Simulation summary

formula  space group  system  theory  remark  result
monoclinic Al₄In₄N₂As₃P₃  Cm, #8  -  r2SCAN  -  mean nearest-neighbour (NN) distance of arsenic for a coordination number of 4 2.502 Å; mean nearest-neighbour (NN) distance of phosphorus for a coordination number of 4 2.457 Å
monoclinic AlMnB(010)  C2/m, #12  slab thickness = 8.7 Å  LDA  -  near-Fermi-level density of states (DOS, window half-width ≈ 0.2 eV) 0.537 states/eV per atom; spin polarization near the Fermi level -28.78 %; largest atomic spin magnetic moment 2.775 μ_B
tetragonal Al₅PtIr₄  P4/mmm, #123  silicon dopant on an aluminum site (Si_Al) (next to 8 Ir), 1/20 substitution  r2SCAN+SOC  doubtful: it includes the strain energy of another functional's geometry  substitution energy 1.3 eV
monoclinic BaSF(100)  C2/m, #12  slab thickness = 5.9 Å  PBEsol  -  EA 1.4 eV
cubic Rh₁₂NbTa₃  Im3̄m, #229  -  PBEsol  -  near-Fermi-level density of states (DOS, window half-width ≈ 0.4 eV) 0.605 states/eV per atom; energy of mixing ΔE_mix (reference states: TaRh₃ and NbRh₃, both in space group Pm3̄m) 0.542 meV atom⁻¹
hexagonal Ni₂La₂GeAs  P6̄m2, #187  -  PBEsol+DMFT  -  long-time d-shell moment in the paramagnet (maximum over sites) 0.089 μ_B; largest instantaneous d-shell magnetic moment 1.019 μ_B
Mg2ScNi9  R-3m  Cd substituting for Mg, 1 in 6  r2SCAN  -  length of lattice vector a 4.742 Å; c-axis lattice parameter 23.40 Å; average distance from the dopant site to its 15 nearest neighbors 2.828 Å; change in average atomic volume 0.313 %
beta-lithium aluminium hydride(001)  -  slab thickness = 10.4 Å  r2SCAN  -  surface energy per unit area 0.2 J m-2
hexagonal InMgCa(101̄0)  P6̄2m, #189  slab thickness = 6.9 Å  HSE06  -  electron work function 2.9 eV
tetragonal scandium monotelluride (ScTe)  P4/nmm, #129  neutral tellurium vacancy (V_Te), simulation box of 32 atoms  HSE06  -  near-Fermi-level density of states (DOS, window half-width ≈ 0.4 eV) 0.500 states/eV per atom
monoclinic AgLaCaSe₃  P2₁/m, #11  -  HSE06  -  calculated largest energy gap near the Fermi level 1.617 eV; calculated HOMO-LUMO gap 1.617 eV
rhombohedral Mo₂NbHf₃N₆  R3, #146  tantalum dopant on a niobium site (Ta_Nb), 1/4 substitution  PET-OMat-S (machine-learned potential)  -  substitution energy -0.1 eV
MgLa2HfO6  R-3  (11-20) surface, 11.4 Å film  MS2  -  EA 1.8 eV
tetragonal Al₁₂NbTi₆Ta₅  I4/mmm, #139  -  r2SCAN  -  enthalpy of formation -0.4 eV per atom
trigonal Al₂CrV₃C₂(112̄0)  P3m1, #156  slab thickness = 4.3 Å  PBEsol  -  avg. NN distance rNN 2.079 Å; slab thickness between the outermost nuclei 2.930 Å; minimum distance between any two atoms 1.879 Å
tetragonal AlAg₂BSe₄(100)  I4̄, #82  slab thickness = 8.6 Å  HSE03  -  EA 4.3 eV